Calculated properties

Crystal; System; Functional; Remark; Result
SiHN(CH3)2_ads → SiN(CH3)2_ads + H_ads on silicon-terminated TiSi2(111) with the C54 structure; -; harmonic transition-state theory on r²SCAN+rVV10//rev-vdW-DF2; the same calculation in rev-vdW-DF2 missed its lab check on barriers; "log10 of the forward rate constant in s⁻¹ at 200 °C 7.9; log10 of the forward rate constant in s⁻¹ at 300 °C 8.8; log10 of the forward rate constant in s⁻¹ at 400 °C 9.4; 300 °C reverse rate constant per site at unit coverages, log10(k/s⁻¹) 10.1"
the reaction cyclo[CCHCHCHCHCH]* + O* → cyclo[CCCHCHCHCH]* + OH* on Ru(0001); -; harmonic transition-state theory on r²SCAN+rVV10//rev-vdW-DF2; the same calculation in rev-vdW-DF2 missed its lab check on barriers; "log10 of the forward rate constant in site⁻¹ s⁻¹ at 200 °C and unit coverages -6.8; log10 of the forward rate constant in site⁻¹ s⁻¹ at 300 °C and unit coverages -3.3; log10 of the forward rate constant in site⁻¹ s⁻¹ at 400 °C and unit coverages -0.8; 300 °C reverse rate constant per site at unit coverages, log10(k/s⁻¹) 6.9"
the reaction WO(OH)Cl2* → WO2Cl2* + H* on Si-terminated tetragonal WSi2(112); -; harmonic transition-state theory on RPBE//rev-vdW-DF2; the surface itself rearranges; "log10 of the forward rate constant in s⁻¹ at 200 °C 7.4; log10 of the forward rate constant in s⁻¹ at 300 °C 8.5; log10 of the forward rate constant in s⁻¹ at 400 °C 9.2"
dissociation of adsorbed OBO into adsorbed BO and O on Ir(111); -; harmonic transition-state theory on RPBE//rev-vdW-DF2; -; "log10 of the forward rate constant in s⁻¹ at 200 °C -4.2; log10 of the forward rate constant in s⁻¹ at 300 °C -1.2; log10 of the forward rate constant in s⁻¹ at 400 °C 0.9; 300 °C reverse rate constant per site at unit coverages, log10(k/s⁻¹) 2.8"
reaction CNH* → NH* + C* on Sc/Si-terminated ScSi(010) (axes c < a < b); -; harmonic transition-state theory on rev-vdW-DF2; "this method missed its lab check on barriers; the program warned about an electronic state"; "log10 of the forward rate constant in s⁻¹ at 200 °C 1.1; log10 of the forward rate constant in s⁻¹ at 300 °C 3.2; log10 of the forward rate constant in s⁻¹ at 400 °C 4.7; 300 °C reverse rate constant per site at unit coverages, log10(k/s⁻¹) 6.5"
surface reaction N2H4(ads) + F(ads) → NH2NH(ads) + HF(ads) on Mo(110) bearing 10.7 preadsorbed F per nm²; 1.12 nm² cell; harmonic transition-state theory on rev-vdW-DF2; "this method missed its lab check on clean surfaces' barriers; the layer rearranges into a higher form than its reference, and a lower one may exist; the layer has a lower arrangement that the search missed"; "log10 of the forward rate constant in site⁻¹ s⁻¹ at 200 °C and unit coverages 0.3; log10 of the forward rate constant in site⁻¹ s⁻¹ at 300 °C and unit coverages 2.5; log10 of the forward rate constant in site⁻¹ s⁻¹ at 400 °C and unit coverages 4.0"
CH3N* dissociation to CH3* + N* on the CoAl(110) surface exposing both Al and Co; -; harmonic transition-state theory on r²SCAN+rVV10//rev-vdW-DF2; "the same calculation in rev-vdW-DF2 missed its lab check on barriers; the energy of spin polarization is rev-vdW-DF2's; the slab's lower magnetic state isn't used"; "log10 of the forward rate constant in s⁻¹ at 200 °C -3.7; log10 of the forward rate constant in s⁻¹ at 300 °C -0.7; log10 of the forward rate constant in s⁻¹ at 400 °C 1.4; 300 °C reverse rate constant per site at unit coverages, log10(k/s⁻¹) -4.2"
reaction Ru(dmbd)(CO)* → Ru(CO)* + dmbd* on Al-terminated RuAl(100); dmbd: 2,3-dimethylbutadiene; harmonic transition-state theory on RPBE//rev-vdW-DF2; "a much lower path may exist; only an estimate, as no saddle converged"; "log10 of the forward rate constant in s⁻¹ at 200 °C -3.6; log10 of the forward rate constant in s⁻¹ at 300 °C -0.6; log10 of the forward rate constant in s⁻¹ at 400 °C 1.5; 300 °C reverse rate constant per site at unit coverages, log10(k/s⁻¹) 5.0"